DFT results

rev-vdW-DF2 predicts that SiCl4* on Si-terminated tetragonal MoSi2(112) with O* preadsorbed at 12.1 nm⁻² (1.24 nm² cell) (remark: this method missed its lab check on clean surfaces; the surface itself rearranges; the layer has a lower arrangement that the search missed; may include a further rebuilding of the surface) has an adsorption energy (negative if bound) of -0.52 eV and a change in adsorption energy from the clean surface (positive if weaker) of -0.11 eV.
r2SCAN+rVV10 gives Pt(MeCp)Me3 adsorbed on 4H-SiC(0001), with one OH on each top Si atom (coverage 1.02 per nm², intact) (remark: not checked against measurements; an idealized termination) an adsorption energy (negative if bound) of -0.63 eV.
RPA+rSE@PBEsol//r2SCAN+rVV10 gives NH3 on a-Al2O3 with 7.2 F per nm² (coverage 0.90 per nm², intact) (remark: not checked against measurements; one small patch, and a learned potential made the glass; the surface is metastable, as it has a lower form; a bond of the surface opens) an adsorption energy (negative if bound) of -1.71 eV.
RPA@PBEsol//r2SCAN+rVV10 gives acetylacetone (enol) adsorbed on α-quartz SiO2(0001) with 9.7 geminal silanols per nm² (coverage 0.70 per nm², intact) (remark: the same calculation in CCSD(T)-corrected RPA+rSE missed its lab check) an adsorption energy (negative if bound) of -0.47 eV.
RPBE-D3//r2SCAN+rVV10 predicts that TiCl4 on C(111):H (diamond, one H per topmost C) (coverage 1.14 per nm², intact) (remark: not checked against measurements; the gap nearly closes, so it's sensitive to the cell and method) has an adsorption energy (negative if bound) of -0.45 eV.
rev-vdW-DF2//r2SCAN+rVV10 predicts that clean anatase TiO2(101) with adsorbed Si2Cl6 (coverage 0.86 per nm², intact) (remark: not checked against measurements; at best metastable, as a reacted form is lower in r2SCAN+rVV10) has an adsorption energy (negative if bound) of -0.65 eV.
ωB97M-V//r2SCAN+rVV10 predicts that AlMe2(OiPr) adsorbed on a free monolayer of h-BN (coverage 0.74 per nm², intact) (remark: not checked against measurements; counts from the monomer, though the vapour can be largely dimers) has an adsorption energy (negative if bound) of -0.75 eV.
HSE06-D3//r2SCAN+rVV10 gives CO adsorbed on fluorinated monoclinic HfO2(-111), with 18.3 F per nm² (coverage 0.76 per nm², intact) (remark: not checked against measurements; the surface is metastable, as it has a lower form) an adsorption energy (negative if bound) of -0.37 eV.